HfCuKTe$_{2}$S (space group Cmcm)
functional: r²SCAN+rVV10
energy above the hull (EAH): 28 meV per atom
E$_{coh}$: 4.37 eV per atom
D$_{calc}$: 6.18 g/cc
energy of formation including the spin-orbit interaction: -1.063 eV per atom